Calculated properties

| Crystal | Space group | Method | Result |
|---|---|---|---|
| Ag₉In₂Ga | P4/mmm | SCAN+rVV10 | DOS near EF (about ±0.4 eV) 0.313 states/eV per atom |
| Rh₂Ir₅Pt | C222 | MACE-MPA-0 (machine-learned potential) | GH 187.7 GPa; aggregate Young's modulus Y (VRH) 482.3 GPa; highest phonon frequency at q = 0 for the cell used in the calculation 214.1 1/cm; enthalpy of mixing ΔH_mix from the I4/mmm end members RhPt₃ and RhIr₃ 14.84 meV atom⁻¹; isotropic Poisson ratio (VRH) 0.285; longitudinal wave velocity of the polycrystalline aggregate 5.633 km/s |